We ran r2SCAN+rVV10//rev-vdW-DF2 on *RuO(C2H5)F3 → *RuO(C2H4)F3 + *H over Ru(0001) (remark: this method puts whole depositions too far uphill) and found that its reaction energy relative to isolated adsorbed species, without coadsorbate interactions is -0.25 eV.
We ran HSE06 on r2SCAN geometries on an O atom (bonded to 1 In, 1 Ga and 1 Zn; 3.48 Å from the defect) at an O vacancy holding one H (charge -1; as H on metal; the missing O was bonded to 2 In and 1 Ga; nearest metals Zn at 1.7 Å, In at 2.0 Å, In at 2.5 Å, Zn at 3.0 Å and Ga at 3.5 Å) in amorphous InGaZnO4 generated with a cooling rate of 270 K/ps (remark: such values missed their lab check; a learned potential made the glass; it may ionize in a larger cell; metals trap two of the electrons, and in HSE06 such forms are almost never as stable as charge +1; the sign means little, as η is near 1) and found that its C_Q (e²qQ/h) of ¹⁷O is 3.87 MHz.
We ran r2SCAN on platinum replacing gallium (PtGa) in wurtzite gallium(III) nitride (P63mc) (net spin 1 μB at charge +2 and 2 μB at charge +1) (remark: such energies were too low in their lab check) and found that its vertical emission energy for radiative capture of an electron by the defect in charge state +2 is 1.84 eV and its Franck-Condon photoionization energy for hole release from charge +2 is 0.53 eV.
We ran r2SCAN on P substituting for W at the coincidence interface of tetragonal WSi2(110) with Si-terminated 3C-SiC(111) (one solute atom per 0.71 nm², matched at 4:9 surface cells, rotated by 0.2°, SiC strained by -1.7% and -2.5%) (remark: not checked against measurements; an idealized interface, with no sites tried inside the SiC; includes a transfer of charge that parted faces wouldn't have) and found that its FS segregation energy on the SiC side of the fracture with respect to substitutional solute in bulk WSi2 (negative favors segregation) is -6.75 eV.
We ran rev-vdW-DF2//r2SCAN+rVV10 on MoO2Cl2/Si0.5Ge0.5(100)-p(2×2), bare surface, buckled dimers (coverage 0.82 per nm², intact) (remark: the same calculation in r2SCAN+rVV10 missed its lab check; one random arrangement of the alloy; at best metastable, as a reacted form is lower in r2SCAN+rVV10) and found that its adsorption energy, negative when adsorption is favourable is -1.91 eV.
When a Zn atom (bonded to 4 O; 3.21 Å from the defect) at interstitial H (charge -1; as H on metal; nearest metals In at 1.9 Å, In at 2.0 Å, Zn at 3.1 Å, Zn at 3.2 Å and In at 3.3 Å) in amorphous In-Ga-Zn-O (In:Ga:Zn = 2:1:2) is calculated with LAK on r2SCAN geometries (remark: such values missed their lab check; a learned potential made the glass; the structure isn't a minimum in HSE06; usually not the lowest form at this charge), the zinc-67 quadrupolar coupling C_Q is 27.2 MHz.
We ran harmonic transition-state theory on RPBE//rev-vdW-DF2 on SiH2N(CH3)2* decomposition to N(CH3)2* and SiH2* over the Si-terminated (210) facet of HfSi (lattice parameters ordered b < c < a) and found that its log₁₀ of the forward rate constant k_f (s⁻¹) at 200 °C is 5.8, its log₁₀ of the forward rate constant k_f (s⁻¹) at 300 °C is 7.2, its log₁₀ of the forward rate constant k_f (s⁻¹) at 400 °C is 8.1 and its lg(k_rev/s⁻¹) at 300 °C, site-normalised, unit coverages is 7.0.
We ran r2SCAN+rVV10 on the band of the wag of SiH2 bonded to Cl and Si (one mode per cell) at the reacting site after the step SiH2Cl2(g) → SiH2Cl* + Cl* (at an adatom and the nearest rest atom (bare Si and bare Si)) on clean Si(111)-2×2 with adatoms (1.5 nm² cell) (remark: not checked against measurements; this method's intensities are noisy on Si and Ge, and weak ones by twofold or more; the product may have lower forms) and found that its surface-normal component of the infrared intensity per cell is 58 km/mol.
We ran r2SCAN+rVV10 on tetragonal (P42/nmc) Hf0.5Zr0.5O2 with La on 6.25% of the cation sites and Ta on 6.25% of the cation sites (stress-free, one quasi-random Hf14Zr14La2Ta2O64 cell) and found that its unit-cell volume per cation site is 33.96 Å^3.
We ran PBEsol on wurtzite Al0.67Sc0.33N with Ti on 8.33% of the cation sites and C on 8.33% of the anion sites (stress-free, one quasi-random Al28Sc16Ti4C4N44 cell, single domain) (remark: not checked against measurements) and found that its stiffness tensor element c11 is 288 GPa, its stiffness tensor element c12 is 157 GPa, its stiffness tensor element c13 is 135 GPa, its stiffness tensor element c33 is 158 GPa and its stiffness tensor element c44 is 104 GPa.
We ran HSE06 on polar orthorhombic (Pca21) HfO2 with N on 3.12% of the anion sites and F on 3.12% of the anion sites (stress-free, Hf32O60N2F2 cell) (remark: not checked against measurements) and found that its unit-cell edge length a is 5.246 Å, its b is 5.041 Å and its unit-cell edge c is 5.077 Å.
When Pd at the coincidence boundary between Cu (111) and Ru (0001) (substituting on the most open Cu site, one solute atom per 0.72 nm², matched at 13:12 surface cells, rotated by 16.1°, Ru strained by -2.7% and -2.7%) is calculated with r2SCAN (remark: not checked against measurements; an idealized interface, with no sites tried inside the Ru), the segregation energy ΔE_seg from a bulk Cu substitutional site (negative if bound) is 0.08 eV.
When a single gas-phase pair of neutral Y and Xe atoms (lowest electronic state found, relative to the separate atoms) is calculated with scalar-relativistic LDA (remark: not checked against measurements), the interaction potential at an internuclear distance of 1.4 Å is 65.34 eV, the interaction potential at an internuclear distance of 1.5 Å is 46.63 eV, the interaction potential at an internuclear distance of 1.6 Å is 32.85 eV, the interaction potential at an internuclear distance of 1.8 Å is 16.33 eV, the interaction potential at an internuclear distance of 2 Å is 8.032 eV and the interaction potential at an internuclear distance of 2.2 Å is 3.769 eV.
When the second transition state in the aqueous oxidation of the Si-H bond of Si(SiH3)F2-H (a cluster model of silicon) by HO2⁻ (3 further explicit waters, etchant at 1 mol/L, multistep oxidation; at this point: H-O forms, Si-H breaks, O-O breaks and H transfer) is calculated with ωB97M-V/SMD//B3LYP-D4 (remark: probably too high, as this functional overestimates saddles with a long O-O bond), the Wiberg bond index (WBI) for the Si-H bond to the departing group is 0.49, the charge of the central Si in Knizia's intrinsic atomic orbital scheme is 1.45 e and the intrinsic atomic orbital (IAO) charge of the departing hydrogen is -0.15 e.
When gaseous MoO2Cl2(NH3) is calculated with PBE0-D3(BJ), the dipole moment is 5.29 D, the ε_HOMO is -8.72 eV, the computed HOMO–LUMO gap is 5.40 eV, the zero point energy is 128.3 kJ/mol, the molar entropy under standard conditions of pressure, 298 K is 389 J/(mol K) and the harmonic wavenumber of the strongest infrared band is 1009 cm^-1.
We ran HSE06-D3(BJ)//r2SCAN+rVV10 on the ligand transfer F* + HBr → Br* + HF, which hands Br to the added Al atom (originally bonded to 5 F) on α-AlF3(01-12) with one extra AlF3 formula unit (1.92 nm² cell) (remark: not checked against measurements) and found that its adsorption energy before reaction (negative if bound) is -0.93 eV, its ΔE (separated reactants → separated products) is 0.23 eV, its energy of the adsorbed products relative to the separated reactants, before desorption is 0.02 eV and its desorption energy of the volatile product is 0.21 eV.
When interstitial N in NiAl (Pm-3m) (another low site, N next to 2 Al and 4 Ni, 1.43 Å from the nearest ideal Al site) is calculated with r2SCAN, the shortest N-Al interatomic distance is 1.78 Å and the shortest N-Ni interatomic distance is 2.01 Å.
When the bound F–vacancy pair, with the vacancy on the Hf site, in hafnium mononitride (Fm-3m) (F next to 3 Hf and 4 N) is calculated with r2SCAN, the F vibrational energy ħω (lowest of three modes, frozen host lattice) is 40 meV, the F LVM energy (middle of 3 modes, fixed host) is 63 meV and the ħω_max of the three F modes (fixed host) is 63 meV.
We ran ωB97X-D3(BJ) on gaseous HfF4(py)⁻ (doublet, anion of: tetrafluoro(pyridine)hafnium) and found that its maximum bond angle θ(F-Hf-N) is 121 degrees.
When the gas-phase ion-pair formation e⁻ + SnCl4(SMe2) → SnCl4⁻ + Me2S⁺ + e⁻ is calculated with ωB97M-V//ωB97X-D3(BJ) (remark: not checked against measurements), the thermodynamic threshold (T = 0 K) is 6.62 eV.
We ran r2SCAN+rVV10 on a substrate-free ZrO2 film 2 cation layers thick, cut parallel to the (101) plane of the tetragonal P42/nmc crystal (indexed on a 3.6 × 3.6 × 5.2 Å cell, with 4 H2O taken up on each face per 45 Å² cell) (remark: the same calculation in HSE06 missed its lab check; sensitive to the arrangement of H; the k-mesh can miss a band edge) and found that its IP (bulk VBM, average of both sides) is 6.01 eV.
We ran scalar-relativistic r2SCAN on a single gas-phase pair of neutral Cs and Pt atoms (lowest electronic state found, relative to the separate atoms) (remark: not checked against measurements) and found that its interaction potential at an internuclear distance of 0.4 Å is 8996.8 eV, its interaction potential at an internuclear distance of 0.45 Å is 6282.3 eV, its interaction potential at an internuclear distance of 0.5 Å is 4543.2 eV, its interaction potential at an internuclear distance of 0.6 Å is 2533.8 eV, its interaction potential at an internuclear distance of 0.7 Å is 1463.0 eV and its interaction potential at an internuclear distance of 0.8 Å is 879.7 eV.
We ran r2SCAN on an O atom (bonded to 3 Ga; 3.13 Å from the defect) at an O vacancy (charge 0; the missing O was bonded to 1 In and 2 Ga; nearest metals In at 1.5 Å, Ga at 1.8 Å, Ga at 2.5 Å, Ga at 3.4 Å and Ga at 3.7 Å) in amorphous In-Ga oxide (In:Ga = 1:5) (remark: such values missed their lab check; a learned potential made the glass) and found that its C_Q (e²qQ/h) of ¹⁷O is 6.87 MHz and its η_Q is 0.16.
When the reaction N-H* + Ru(EtCp)(dmpd) → N-Ru(EtCp)* + Hdmpd (Ru(EtCp)(dmpd) = (2,4-dimethylpentadienyl)(ethylcyclopentadienyl)ruthenium) at a full inhibitor layer of acetylacetone (enol) (bound by Hacac + NH2* → C5H7O2* + NH3; 3.4 per nm²), less one molecule per cell, on amorphous Si3N4 with 4.3 NH2 and 4.3 NH per nm² (1.16 nm² cell, gas at 10 Pa) is calculated with transition-state theory on rev-vdW-DF2//r2SCAN+rVV10 (remark: not checked against measurements; a higher saddle may lie on the way; crowded by its periodic images; from a constrained structure, not a true saddle; its edge-sharing tetrahedra may be unusually reactive; one patch of a glass that a learned potential made; the constraint may raise the top; the separated products may be too high; the slab has a lower form; with estimated vibrations), the log₁₀ of the net reaction rate per surface site (s⁻¹) at 150 °C, side reactions ignored is -27.9, the log₁₀ of the net reaction rate per surface site (s⁻¹) at 250 °C, side reactions ignored is -22.9 and the log₁₀ of the net reaction rate per surface site (s⁻¹) at 350 °C, side reactions ignored is -19.4.
When the gas-phase protolysis ZrF4 + N2H4 → Zr(NH2NH)F3 + HF is calculated with transition-state theory with Eckart tunneling on ωB97M-V//ωB97X-D3(BJ) (remark: this method missed its lab check on rates), the log₁₀ of the rate coefficient in cm³ molecule⁻¹ s⁻¹ at 100 °C in the high-pressure limit is -18.9, the log₁₀ of the rate coefficient in cm³ molecule⁻¹ s⁻¹ at 200 °C in the high-pressure limit is -17.8, the log₁₀ of the rate coefficient in cm³ molecule⁻¹ s⁻¹ at 300 °C in the high-pressure limit is -17.0 and the log₁₀ of the rate coefficient in cm³ molecule⁻¹ s⁻¹ at 400 °C in the high-pressure limit is -16.4.
We ran LDA on wurtzite GaN doped with 50% Sc on the cation sites ((0001) film at +2% biaxial strain, one quasi-random Ga24Sc24N48 cell, single domain) (remark: not checked against measurements) and found that its piezoelectric coefficient e33 is 4.16 C/m2, its piezoelectric coefficient e31 is -0.75 C/m2, its piezoelectric coefficient e15 is -0.12 C/m2 and its e31,f is -5.13 C/m2.
When *CH2CHO → *CH2CH + *O over Mo(110) is calculated with optB88-vdW//rev-vdW-DF2 (remark: not checked against measurements), the reaction energy relative to isolated adsorbed species, without coadsorbate interactions is -1.63 eV.
When the third transition state in the aqueous cleavage of the Si-O bond of Si(OH)3-OSi(OH)3 (a cluster model of SiO2) by water (helped by NH4⁺) (3 further explicit waters, etchant at 1 mol/L, associative path; at this point: H transfer) is calculated with ωB97M-V/SMD//B3LYP-D4, the Wiberg bond index (WBI) for the Si-O bond to the departing group is 0.40, the charge of the central Si in Knizia's intrinsic atomic orbital scheme is 1.88 e and the intrinsic atomic orbital (IAO) charge of the departing oxygen is -0.93 e.
When an F atom (bonded to S; F-S 1.57 Å; one of 2 alike) of intact adsorbed SF4 on pristine iridium (111) substrate (coverage 0.98 per nm²) is calculated with r2SCAN on r2SCAN+rVV10 geometries (remark: at best metastable, as a reacted form is lower), the ground-state Bader charge of F is -0.66 e, the Q_Bader of F (final state, incl. core-hole charge) is 0.01 e and the core-hole-induced increase in the adsorbate's Bader electron count (overestimates CT) is 0.71.
We ran transition-state theory on HSE06-D3(BJ)//r2SCAN+rVV10 on the reaction O-[C4H12NSi]* + Ti(NMe2)4 → O-Ti(NMe2)3* + [C4H12NSi]NMe2* (Ti(NMe2)4 = tetrakis(dimethylamido)titanium) at a full inhibitor layer of bis(dimethylamino)dimethylsilane (bound by SiMe2(NMe2)2 + H* → SiC4H12N* + C2H7N; 2.0 per nm²), less one molecule per cell, on a-TiO2 (4.1 OH/nm²) (1.46 nm² cell, gas at 10 Pa) (remark: not checked against measurements; from a constrained structure, not a true saddle; one patch of a glass that a learned potential made; the product can fall back, so it assumes a further step that takes 1 s; the true top may be higher; with estimated vibrations) and found that its log₁₀ of the net reaction rate per surface site (s⁻¹) at 150 °C, side reactions ignored is -13.2, its log₁₀ of the net reaction rate per surface site (s⁻¹) at 250 °C, side reactions ignored is -12.1 and its log₁₀ of the net reaction rate per surface site (s⁻¹) at 350 °C, side reactions ignored is -12.2.
When one Zn atom on free-standing monolayer 1H-MoS2 with a 21.8° tilt boundary of pentagons and heptagons, with S-S bonds is calculated with rev-vdW-DF2 on r2SCAN+rVV10 geometries (remark: not checked against measurements; the saddle is unconfirmed), the trans-sheet penetration energy barrier measured from the deepest adsorption or binding site is 0.83 eV.
We ran one-shot HSE06 on r2SCAN+rVV10 orbitals and geometries on a free-standing (001) film of 2 cation layers cut from polar orthorhombic (Pca21) HfO2 (polar axis c, with 2 H2O taken up on each face per 26 Å² cell, faces named by its polarization as cut) (remark: not checked against measurements) and found that its parent-crystal ΔE vs. bulk monoclinic (P21/c) is 71.9 meV per cation.